First-principles data

We ran ωB97M-V/SMD//B3LYP-D4 with 12 explicit outer waters on aqueous [Al(HCO3)(OH)(H2O)4]⁺ (octahedral, singlet, ligand bound by 1 O, protonated at O; ligand, in any protonation state: carbonate) and found that its total IAO charge on the outer water molecules is 0.42 e.
We ran r2SCAN ΔSCF on the nearest metal to an H on metal at interstitial H (charge -1) in In-Ga-Zn oxide (amorphous, 1:3:2 metal atomic ratio) (remark: not checked against measurements; a learned potential made the glass; without the cell's charged background, about 0.2 eV higher per unit of positive charge; some sites aren't minima in HSE06; some sites include a lasting rearrangement of the glass; most sites probably have a lower form) and found that its site-averaged Zn 2p CLS (10 Zn sites, site BE minus mean Zn BE in the defect-free film) is -0.08 eV, its minimum Zn 2p core-level binding-energy shift over 10 Zn sites (relative to the Zn mean in the defect-free film) is -0.42 eV and its Zn 2p chemical shift with respect to the average Zn 2p binding energy in the defect-free film, highest of 10 sites where that atom is zinc is 0.27 eV.
We ran RPBE//rev-vdW-DF2 on the reaction Al(iPr-amd)(C2H5)* → Al(C2H5)* + iPr-amd* on Al-terminated θ-CuAl2(001) (iPr-amd: N,N'-diisopropylacetamidinate) (remark: DFT didn't follow the whole path) and found that its forward activation barrier from the adsorbed reactant is 0.87 eV.
We ran r2SCAN on an O atom (bonded to 1 In and 3 Zn; 3.70 Å from the defect) at interstitial H (charge +1; as a hydroxyl; nearest metals Zn at 2.4 Å, Zn at 2.4 Å, Zn at 2.5 Å, Zn at 2.7 Å and Zn at 2.8 Å) in amorphous In-Ga-Zn oxide (In:Ga:Zn = 1:1:4) (remark: such values missed their lab check; a learned potential made the glass) and found that its ¹⁷O quadrupole coupling constant (C_Q) is 1.83 MHz and its quadrupolar asymmetry parameter η_Q is 0.89.
When the gas-phase dissociative ionization e⁻ + Si(iPr)Cl2 → SiCl2⁺ + iPr + 2 e⁻ is calculated with PBE0-D3(BJ)//ωB97X-D3(BJ) (remark: not checked against measurements), the 0 K thermochemical threshold energy is 11.30 eV.
When a C atom (bonded to 3 H and Si; one of 3 alike) of intact adsorbed SiHMe3 on adsorbate-free Si(100) with buckled Si-Si dimers in a p(2×2) arrangement (coverage 0.85 per nm²) is calculated with r2SCAN+rVV10, the length of the C–H bond is 1.09 Å, the length of the C–Si bond is 1.85 Å and the z coordinate relative to the highest non-hydrogen atom of the slab without adsorbate is 2.4 Å.
When niobium on the aluminum site in α-aluminum(III) oxide in R-3c, No. 167 (charge +2, atom: O with 1 Nb at 1.89 Å and 3 Al at 1.90 to 2.08 Å, 1.9 Å from the defect) is calculated with HSE06 ΔSCF on r2SCAN geometries (remark: such values missed their lab check), the ΔBE(O 1s) vs. defect-free bulk is 1.55 eV.
We ran transition-state theory on rev-vdW-DF2//r2SCAN+rVV10 on the reaction Ru(tmm)(CO)3 → C7H5O3Ru* + H* (by C-H scission; Ru(tmm)(CO)3 = tricarbonyl(trimethylenemethane)ruthenium) at a full inhibitor layer of HCOOH (bound by HCOOH → CHO2* + ½ H2; 7.6 per nm²), less one molecule per cell, on bare Ru(0001) slab (1.57 nm² cell, gas at 10 Pa) (remark: not checked against measurements; an unconfirmed saddle; assumes that the H is carried off; the inhibitors move aside, over an unknown barrier; with estimated vibrations) and found that its log10 of the site-normalised net rate (s⁻¹) at 150 °C, parallel reactions not considered is -14.7, its log10 of the site-normalised net rate (s⁻¹) at 250 °C, parallel reactions not considered is -12.1 and its log10 of the site-normalised net rate (s⁻¹) at 350 °C, parallel reactions not considered is -10.4.
When HfCl4 adsorbed on a full inhibitor layer of 3-hexyne (bound by hexyne → C6H9* + ½ H2; 2.8 per nm²), less one molecule per cell, on bare TiN(100) (1.78 nm² cell, gas at 10 Pa) is calculated with transition-state theory on rev-vdW-DF2//r2SCAN+rVV10 (remark: not checked against measurements; its electronic state is in doubt; with estimated vibrations), the lg θ_eq for molecular adsorption at 250 °C, with no reactions considered is 0.0.
We ran r2SCAN+rVV10 on Mg-doped monoclinic Hf0.5Zr0.5O2 (P21/c) with Mg on 9.38% of cation sites and charge-compensating vacancies on 4.69% of O sites (stress-free, one quasi-random Zr15Hf14Mg3O61 cell) and found that its effective CN of Mg is 5.7, its mean bond distance of Mg to its bonded neighbours is 2.111 Å, its effective CN of Hf is 6.5, its mean bond distance of Hf to its bonded neighbours is 2.112 Å, its effective CN of Zr is 6.5 and its mean bond distance of Zr to its bonded neighbours is 2.134 Å.
We ran PBE0-D3(BJ)/SMD//B3LYP-D4 on the splitting of the Ge-Ge bond by aqueous F⁻ in the GeH(OH)2-GeH3 cluster representing germanium (3 further explicit waters, etchant at 1 mol/L, associative path) (remark: this method missed its lab check; in ωB97M-V/SMD it lies below a neighboring minimum, so is no barrier from that side) and found that its first transition-state free energy referenced to the reactants at infinite separation (germanium–fluorine bond formation, 25 °C) is 44.6 kJ/mol.
We ran ωB97M-V without VV10//ωB97X-D3(BJ) on gaseous SiBr3I (name: tribromoiodosilane) (remark: not checked against measurements) and found that its average static electronic dipole polarizability is 18.1 Å3.
We ran harmonic transition-state theory on optB88-vdW//rev-vdW-DF2 on the decomposition of surface-bound HCN to surface-bound CH and N on Rh(111) with 2.0 coadsorbed CN per nm² (1.01 nm² cell) (remark: the same calculation in rev-vdW-DF2 missed its lab check on clean surfaces' barriers; any barrier to entering the layer is left out) and found that its log10 of the reactive sticking coefficient at 300 °C, neglecting site blocking by the layer is -0.4.
We ran optB88-vdW//rev-vdW-DF2 on H2O* → OH* + H* on O-precovered Al/Ni-terminated NiAl(110) (10.7 O/nm²) (0.94 nm² cell) (remark: the same calculation in rev-vdW-DF2 missed its lab check on clean surfaces' barriers; the barrier may be too high, as the path starts above the reactants' lowest state; the surface itself rearranges) and found that its ΔE_TS relative to the clean surface (gas-phase reference for both) is -0.09 eV.
When the iron interstitial in α-quartz silicon(IV) oxide (charge +2, spin 2, about C1 symmetry, nucleus: O with 2 Si at 1.67 Å and 1 Fe at 2.01 Å, 2.01 Å from the atom with the most spin, mean of 2 alike) is calculated with HSE06, the ¹⁷O Fermi contact term is -6.81 MHz, the axial component of the ¹⁷O hyperfine tensor, (A∥ − A_iso)/2 is -1.59 MHz, the nuclear quadrupole coupling constant of ¹⁷O is -4.61 MHz, the electric field gradient asymmetry parameter is 0.79, the ∫(ρ↑ − ρ↓) dV over the atom's Voronoi cell is 0.056 electrons and the s-orbital spin population in the atom's PAW sphere is 0.003 electrons.
We ran HSE06 ΔSCF on r2SCAN+rVV10 geometries on a Cl atom (bonded to Ga of the surface; accepting an H bond from O) of reacted TaCl5 (split into Cl4Ta (on In and O) and Cl (on Ga)) on non-crystalline InGaZnO4 carrying 6.9 OH per nm² of surface (coverage 0.86 per nm²) (remark: not checked against measurements; one small patch, and a learned potential made the glass; the surface is metastable, as it has a lower form; other products may be lower) and found that its Cl 2p3/2 core-level shift vs. the mean of the non-equivalent Ta-bonded Cl sites in gaseous TaCl5 is -3.12 eV.
When a Mo atom (bonded to 2 O and 2 Cl, and to 2 Cu of the surface) of intact adsorbed MoO2Cl2 on Cu(111) (clean surface) (coverage 1.14 per nm²) is calculated with r2SCAN on r2SCAN+rVV10 geometries (remark: partly dissociated, with a bond stretched by over 18%; at best metastable, as a reacted form is lower), the Mo Bader charge (ground state) is 1.99 e, the final-state partial charge on Mo from Bader analysis, including the charge of the core hole is 1.55 e and the screening electrons gained by the adsorbate with the core hole (Bader count, which overstates charge transfer) is 1.17.
When F⁻-mediated splitting of SiF3-OSiH3 (SiO2 model cluster) at its Si–O bond under aqueous conditions (3 further explicit waters, etchant at 1 mol/L, associative path) is calculated with LC-ωPBE-D3(BJ)/SMD//B3LYP-D4 (remark: this method missed its lab check; the change with temperature is unreliable; rough, as its top isn't a saddle), the log10 of the Eyring rate constant per bond (s⁻¹) at 80 °C and 1 M etchant is 3.7.
When a Zn atom (bonded to 3 Ir of the surface) of the adsorbed product of the step ZnEt* → Zn* + Et* (earlier: ZnEt2 dissociates at its bond to Et) on Ir(111) (clean surface) (coverage 0.98 per nm²) is calculated with RPBE ΔSCF on r2SCAN+rVV10 geometries (remark: its lab check passed, but had no case like this; its calibration, in a metal, may not carry over; the product may have lower forms), the binding energy of the Zn 2p3/2 photoemission line (zero at the Fermi level, calibrated using one measured line) is 1021.11 eV.
When a Pca2_1 Hf0.5Zr0.5O2 (100) slab in vacuum (6 cation layers) (polar axis c, Hf and Zr in alternate planes, with 1 × (O replaced by 2 F) on each face per 26 Å² cell) is calculated with r2SCAN+rVV10 (remark: not checked against measurements), the layer-averaged bond length for cation layer 1 (layer 1 at the positive polar face) is 2.087 Å, the layer-averaged bond length for cation layer 2 (layer 1 at the positive polar face) is 2.134 Å, the layer-averaged bond length for cation layer 3 (layer 1 at the positive polar face) is 2.137 Å, the layer-averaged bond length for cation layer 4 (layer 1 at the positive polar face) is 2.137 Å, the layer-averaged bond length for cation layer 5 (layer 1 at the positive polar face) is 2.134 Å and the layer-averaged bond length for cation layer 6 (layer 1 at the positive polar face) is 2.085 Å.
We ran r2SCAN with HSE06 band edges + a polaron self-interaction correction on Mg on Zr's site in ZrSiO4 in I41/amd (in the growth that favours it most, with chemical potentials relative to the elements of -5.19 eV for Mg and -9.29 eV for Zr) (remark: not checked against measurements) and found that its defect formation energy at the valence band maximum (q = -1) is 5.66 eV.
When cubic zinc-blende ZnO with 16.7% of the cations substituted by Sr (stress-free, one quasi-random Zn40Sr8O48 cell) is calculated with r2SCAN+rVV10 (remark: not checked against measurements), the E − E_wz is 30.1 meV per formula unit.
We ran DD-r2SCAN on boron on the gallium site paired with a vacancy on the gallium sublattice in α-gallium mononitride (net spin 1 μB at charge +2 and 0 μB at charge +1, in a metastable form at charge +1) (remark: the same atoms are lower as another defect; the spin is unsure; may be a broken-symmetry spin state; such values missed their lab check) and found that its spectral width of the emission at T = 0 K (e⁻ capture, initial q = +2) is 0.40 eV.
We ran r2SCAN-D4//ωB97X-D3(BJ) on the gas-phase ligand-exchange reaction Ti(CH3)Cl3 + AlH3 → TiHCl3 + AlH2(CH3) (remark: not checked against measurements; a lower saddle may exist) and found that its enthalpy of the singlet transition state for step 2 of 2 relative to the separated reactants at 298 K is -57.8 kJ/mol.